According to RPA@r2SCAN, rhombohedral NaAsSe₂ in R-3m has an E_form of -0.58 eV atom⁻¹.